Calculated properties

Calculations on rhombohedral AgNaF$_{6}$ in R$\bar{3}$m (at p = 1.5 GPa) with r²SCAN (remark: without LO-TO splitting) yield a maximum zone-center phonon frequency (no LO-TO splitting) of 633 1/cm.
With r²SCAN, we obtain for monoclinic Pb$_{2}$Ag$_{2}$Se$_{3}$ in C2/m (remark: without LO-TO splitting) a maximum zone-center phonon frequency (no LO-TO splitting) of 166 1/cm.